Calculated properties

| Crystal | Space group | Functional | Result |
|---|---|---|---|
| Na4HgP2 | R-3m | r2SCAN+rVV10 shifted to the HSE06 gap | theoretical energy difference ΔE (absorption onset minus band gap) 0.48 eV; direct absorption edge (α = 10 μm⁻¹) 2.65 eV; α_dir(589 nm) 1.2 per μm; ideal solar cell efficiency η (thickness L = 0.5 μm, direct absorption) 15.3 % |
| chalcopyrite lithium indium diselenide | - | r2SCAN+rVV10 shifted to the HSE06 gap | theoretical energy difference ΔE (absorption onset minus band gap) 0.06 eV; direct absorption edge (α = 10 μm⁻¹) 3.38 eV; α_dir(589 nm) 0.00 per μm; ideal solar cell efficiency η (thickness L = 0.5 μm, direct absorption) 9.3 % |
| Tl2MnTeO6 | P-31c | r2SCAN+U+rVV10 shifted to the HSE06 gap | theoretical energy difference ΔE (absorption onset minus band gap) 0.67 eV; direct absorption edge (α = 10 μm⁻¹) 3.08 eV; α_dir(589 nm) 0.50 per μm; ideal solar cell efficiency η (thickness L = 0.5 μm, direct absorption) 12.3 % |
| RbLuTe2 | P63/mmc | r2SCAN shifted to the HSE06 gap + spin-orbit coupling | theoretical energy difference ΔE (absorption onset minus band gap) 1.01 eV; direct absorption edge (α = 10 μm⁻¹) 2.90 eV; α_dir(589 nm) 0.00 per μm; ideal solar cell efficiency η (thickness L = 0.5 μm, direct absorption) 4.8 % |
| BiInSe3 | Cmc21 | r2SCAN+rVV10 shifted to the HSE06 gap | theoretical energy difference ΔE (absorption onset minus band gap) 0.42 eV; direct absorption edge (α = 10 μm⁻¹) 2.26 eV; α_dir(589 nm) 4.8 per μm; ideal solar cell efficiency η (thickness L = 0.5 μm, direct absorption) 17.8 % |
| RbCeScSe5 | Cmcm | r2SCAN+rVV10 shifted to the HSE06 gap | theoretical energy difference ΔE (absorption onset minus band gap) 0.21 eV; direct absorption edge (α = 10 μm⁻¹) 1.97 eV; α_dir(589 nm) 23 per μm; ideal solar cell efficiency η (thickness L = 0.5 μm, direct absorption) 26.8 % |
| CaRh2P2 | P3221 | r2SCAN shifted to the HSE06 gap | theoretical energy difference ΔE (absorption onset minus band gap) 0.28 eV; direct absorption edge (α = 10 μm⁻¹) 0.86 eV; α_dir(589 nm) 60 per μm; ideal solar cell efficiency η (thickness L = 0.5 μm, direct absorption) 9.7 % |
| RbAg2VBr6 | P1 | r2SCAN+U+rVV10 shifted to the HSE06 gap | theoretical energy difference ΔE (absorption onset minus band gap) 0.14 eV; direct absorption edge (α = 10 μm⁻¹) 3.30 eV; α_dir(589 nm) 4.4 per μm; ideal solar cell efficiency η (thickness L = 0.5 μm, direct absorption) 23.4 % |
| platinum(II) sulfide | P42/mmc | r2SCAN shifted to the HSE06 gap | theoretical energy difference ΔE (absorption onset minus band gap) 0.48 eV; direct absorption edge (α = 10 μm⁻¹) 2.55 eV; α_dir(589 nm) 0.95 per μm; ideal solar cell efficiency η (thickness L = 0.5 μm, direct absorption) 17.2 % |
| BaCoRhO6 | P1 | r2SCAN+U shifted to the HSE06 gap | theoretical energy difference ΔE (absorption onset minus band gap) 0.08 eV; direct absorption edge (α = 10 μm⁻¹) 1.74 eV; α_dir(589 nm) 37 per μm; ideal solar cell efficiency η (thickness L = 0.5 μm, direct absorption) 29.8 % |
| RbAgNpSe3 | Cmcm | r2SCAN+rVV10 shifted to the HSE06 gap | theoretical energy difference ΔE (absorption onset minus band gap) 0.16 eV; direct absorption edge (α = 10 μm⁻¹) 2.09 eV; ideal solar cell efficiency η (thickness L = 0.5 μm, direct absorption) 24.6 % |
| RbLaHgTe3 | Cmcm | r2SCAN+rVV10 shifted to the HSE06 gap | theoretical energy difference ΔE (absorption onset minus band gap) 0.15 eV; direct absorption edge (α = 10 μm⁻¹) 2.74 eV; α_dir(589 nm) 3.1 per μm; ideal solar cell efficiency η (thickness L = 0.5 μm, direct absorption) 23.7 % |
| CsNaPtP2 | Cmcm | r2SCAN+rVV10 shifted to the HSE06 gap | theoretical energy difference ΔE (absorption onset minus band gap) 0.19 eV; direct absorption edge (α = 10 μm⁻¹) 1.51 eV; α_dir(589 nm) 30 per μm; ideal solar cell efficiency η (thickness L = 0.5 μm, direct absorption) 25.8 % |
| Cs2AcScTe4 | P2/m | r2SCAN+rVV10 shifted to the HSE06 gap | theoretical energy difference ΔE (absorption onset minus band gap) 0.44 eV; direct absorption edge (α = 10 μm⁻¹) 2.58 eV; α_dir(589 nm) 0.11 per μm; ideal solar cell efficiency η (thickness L = 0.5 μm, direct absorption) 13.6 % |
| AgSbO3 | C2/m | r2SCAN shifted to the HSE06 gap | theoretical energy difference ΔE (absorption onset minus band gap) 0.75 eV; direct absorption edge (α = 10 μm⁻¹) 4.36 eV; α_dir(589 nm) 0.65 per μm; ideal solar cell efficiency η (thickness L = 0.5 μm, direct absorption) 16.7 % |
| MgTi14O25 | C2/c | r2SCAN+U shifted to the HSE06 gap | theoretical energy difference ΔE (absorption onset minus band gap) 0.00 eV; direct absorption edge (α = 10 μm⁻¹) 1.29 eV; α_dir(589 nm) 13 per μm; ideal solar cell efficiency η (thickness L = 0.5 μm, direct absorption) 33.3 % |
| SrLaCuTe3 | Pnma | r2SCAN+rVV10 shifted to the HSE06 gap | theoretical energy difference ΔE (absorption onset minus band gap) 0.50 eV; direct absorption edge (α = 10 μm⁻¹) 2.84 eV; α_dir(589 nm) 3.5 per μm; ideal solar cell efficiency η (thickness L = 0.5 μm, direct absorption) 17.7 % |
| KAgOsBr6 | P312 | r2SCAN+rVV10 shifted to the HSE06 gap | theoretical energy difference ΔE (absorption onset minus band gap) 0.11 eV; direct absorption edge (α = 10 μm⁻¹) 1.35 eV; α_dir(589 nm) 18 per μm; ideal solar cell efficiency η (thickness L = 0.5 μm, direct absorption) 28.7 % |
| PdAuF5 | C2/c | r2SCAN shifted to the HSE06 gap | theoretical energy difference ΔE (absorption onset minus band gap) 0.04 eV; direct absorption edge (α = 10 μm⁻¹) 1.94 eV; α_dir(589 nm) 46 per μm; ideal solar cell efficiency η (thickness L = 0.5 μm, direct absorption) 27.8 % |
| Li2BiSbTe4 | P2/m | r2SCAN shifted to the HSE06 gap + spin-orbit coupling | theoretical energy difference ΔE (absorption onset minus band gap) 0.10 eV; direct absorption edge (α = 10 μm⁻¹) 1.31 eV; α_dir(589 nm) 41 per μm; ideal solar cell efficiency η (thickness L = 0.5 μm, direct absorption) 20.1 % |
| K2CaHfSe4 | P2/m | r2SCAN+rVV10 shifted to the HSE06 gap | theoretical energy difference ΔE (absorption onset minus band gap) 0.23 eV; direct absorption edge (α = 10 μm⁻¹) 3.24 eV; α_dir(589 nm) 1.9 per μm; ideal solar cell efficiency η (thickness L = 0.5 μm, direct absorption) 19.9 % |
| AgTeO4 | C2/c | r2SCAN shifted to the HSE06 gap | theoretical energy difference ΔE (absorption onset minus band gap) 0.12 eV; direct absorption edge (α = 10 μm⁻¹) 1.95 eV; ideal solar cell efficiency η (thickness L = 0.5 μm, direct absorption) 24.7 % |
| RbK2LiPb4 | Cmcm | r2SCAN shifted to the HSE06 gap + spin-orbit coupling | theoretical energy difference ΔE (absorption onset minus band gap) 0.15 eV; direct absorption edge (α = 10 μm⁻¹) 1.04 eV; α_dir(589 nm) 42 per μm; ideal solar cell efficiency η (thickness L = 0.5 μm, direct absorption) 12.3 % |
| IrWSe4 | Cm | r2SCAN+rVV10 shifted to the HSE06 gap | theoretical energy difference ΔE (absorption onset minus band gap) 0.08 eV; direct absorption edge (α = 10 μm⁻¹) 1.38 eV; α_dir(589 nm) 14 per μm; ideal solar cell efficiency η (thickness L = 0.5 μm, direct absorption) 30.5 % |
| In2GaTiBr6 | P-1 | r2SCAN+U+rVV10 shifted to the HSE06 gap | theoretical energy difference ΔE (absorption onset minus band gap) 0.27 eV; direct absorption edge (α = 10 μm⁻¹) 3.17 eV; α_dir(589 nm) 0.00 per μm; ideal solar cell efficiency η (thickness L = 0.5 μm, direct absorption) 13.3 % |
| TaNbS4 | Pm | r2SCAN+rVV10 shifted to the HSE06 gap | theoretical energy difference ΔE (absorption onset minus band gap) 0.04 eV; direct absorption edge (α = 10 μm⁻¹) 0.67 eV; α_dir(589 nm) 13 per μm; ideal solar cell efficiency η (thickness L = 0.5 μm, direct absorption) 19.2 % |
| MgCdPu2O8 | Cmmm | r2SCAN shifted to the HSE06 gap | theoretical energy difference ΔE (absorption onset minus band gap) 0.02 eV; direct absorption edge (α = 10 μm⁻¹) 2.44 eV; α_dir(589 nm) 0.00 per μm; ideal solar cell efficiency η (thickness L = 0.5 μm, direct absorption) 13.6 % |
| NOBr | P21/c | r2SCAN+rVV10 shifted to the HSE06 gap | theoretical energy difference ΔE (absorption onset minus band gap) 0.08 eV; direct absorption edge (α = 10 μm⁻¹) 2.47 eV; α_dir(589 nm) 0.00 per μm; ideal solar cell efficiency η (thickness L = 0.5 μm, direct absorption) 13.5 % |
| BaMoAsO6 | P312 | r2SCAN+U shifted to the HSE06 gap | theoretical energy difference ΔE (absorption onset minus band gap) 0.21 eV; direct absorption edge (α = 10 μm⁻¹) 3.48 eV; α_dir(589 nm) 0.00 per μm; ideal solar cell efficiency η (thickness L = 0.5 μm, direct absorption) 10.7 % |
| Zn4O3S | I-42m | r2SCAN shifted to the HSE06 gap | theoretical energy difference ΔE (absorption onset minus band gap) 0.01 eV; direct absorption edge (α = 10 μm⁻¹) 3.46 eV; α_dir(589 nm) 0.00 per μm; ideal solar cell efficiency η (thickness L = 0.5 μm, direct absorption) 15.0 % |
| CuIn3Se5 | P1 | r2SCAN+rVV10 shifted to the HSE06 gap | theoretical energy difference ΔE (absorption onset minus band gap) 0.07 eV; direct absorption edge (α = 10 μm⁻¹) 2.42 eV; α_dir(589 nm) 6.9 per μm; ideal solar cell efficiency η (thickness L = 0.5 μm, direct absorption) 30.8 % |
| KTlZrS3 | P21/m | r2SCAN+rVV10 shifted to the HSE06 gap | theoretical energy difference ΔE (absorption onset minus band gap) 0.27 eV; direct absorption edge (α = 10 μm⁻¹) 2.70 eV; α_dir(589 nm) 2.2 per μm; ideal solar cell efficiency η (thickness L = 0.5 μm, direct absorption) 20.1 % |